Calculated properties

When SrCuNiAs2 (I-4m2) (+3% uniaxial strain along [100]) is calculated with DFT (PBEsol), the D(E_F) is 0.340 states/eV per atom, the strain energy per atom is 5.918 meV/atom and the tension-positive uniaxial stress is 3.687 GPa. We ran rev-vdW-DF2 on platinum ditelluride (PtTe2) (P-3m1) and found that its electronic DOS in a window of about ±0.2 eV centered on the Fermi energy is 0.414 states/eV per atom. Experimentally, K (Im-3m) has a = 5.344 Å. When potassium metal (K) (Im-3m) is calculated with DFT (PBEsol) (remark: doubtful), the a-axis length is 5.210 Å, the ⟨d_NN⟩ is 4.512 Å and the shortest distance between potassium and a neighbouring atom is 4.512 Å. When Hf3ZrO8 (Cmmm) (at 15 GPa) is calculated with optB88-vdW, the m_e* is 0.93 m_e.